Computed values

Calculations on Nb6WSn [Pm-3] with r²SCAN yield an ε2^inter(0.5 eV) of 90, an ε2^inter(0.75 eV) of 84, an ε2^inter(1 eV) of 82, an ε2^inter(1.25 eV) of 59, an ε2^inter(1.5 eV) of 44 and an ε2^inter(2 eV) of 27.

With r²SCAN, we obtain for tetragonal LaNiPdSnSb [P4/nmm] an ε2^inter(0.5 eV) of 49, an ε2^inter(0.75 eV) of 33, an ε2^inter(1 eV) of 19, an ε2^inter(1.25 eV) of 15, an ε2^inter(1.5 eV) of 15 and an ε2^inter(2 eV) of 13.

Calculations on hexagonal PuOs3B2 [P6/mmm] with r²SCAN yield an ε2^inter(0.5 eV) of 81, an ε2^inter(0.75 eV) of 59, an ε2^inter(1 eV) of 43, an ε2^inter(1.25 eV) of 35, an ε2^inter(1.5 eV) of 27 and an ε2^inter(2 eV) of 16.

With r2SCAN+rVV10, we obtain for LaIrIn2Bi [P4/mmm] an ε2^inter(3 eV) of 13 and an ε2^inter(5 eV) of 7.5.

With r²SCAN, we obtain for rhombohedral Mo3S3Br [R-3] an ε2^inter(0.5 eV) of 25, an ε2^inter(0.75 eV) of 6.2, an ε2^inter(1 eV) of 2.1, an ε2^inter(1.25 eV) of 2.5, an ε2^inter(1.5 eV) of 4.3 and an ε2^inter(2 eV) of 12.

With r²SCAN, we obtain for hexagonal YNiCu [P-6m2] an ε2^inter(3 eV) of 12 and an ε2^inter(5 eV) of 4.8.

With r²SCAN, we obtain for orthorhombic Y3Mg2RuIr2Zn [Amm2] an ε2^inter(0.5 eV) of 60, an ε2^inter(0.75 eV) of 47, an ε2^inter(1 eV) of 39, an ε2^inter(1.25 eV) of 35, an ε2^inter(1.5 eV) of 30 and an ε2^inter(2 eV) of 25.

With r²SCAN, we obtain for cubic CrMnIrGe [F-43m] an ε2^inter(3 eV) of 17 and an ε2^inter(5 eV) of 13.

Calculations on hexagonal ScPd2Zn3 [P6/mmm] with r²SCAN yield an ε2^inter(0.5 eV) of 53, an ε2^inter(0.75 eV) of 30, an ε2^inter(1 eV) of 24, an ε2^inter(1.25 eV) of 20, an ε2^inter(1.5 eV) of 11 and an ε2^inter(2 eV) of 9.4.

With r²SCAN, we obtain for ZrPdCuZn [F-43m] an ε2^inter(0.5 eV) of 96, an ε2^inter(0.75 eV) of 46, an ε2^inter(1 eV) of 25, an ε2^inter(1.25 eV) of 16, an ε2^inter(1.5 eV) of 12 and an ε2^inter(2 eV) of 7.9.

Calculations on SrLaNi2P2 [P-3m1] with r²SCAN yield an ε2^inter(0.5 eV) of 32, an ε2^inter(0.75 eV) of 26, an ε2^inter(1 eV) of 17, an ε2^inter(1.25 eV) of 7.5, an ε2^inter(1.5 eV) of 7.9 and an ε2^inter(2 eV) of 13.

Calculations on LaCH [C2/m] with r²SCAN yield an ε2^inter(0.5 eV) of 27, an ε2^inter(0.75 eV) of 25, an ε2^inter(1 eV) of 19, an ε2^inter(1.25 eV) of 13, an ε2^inter(1.5 eV) of 8.3 and an ε2^inter(2 eV) of 5.5.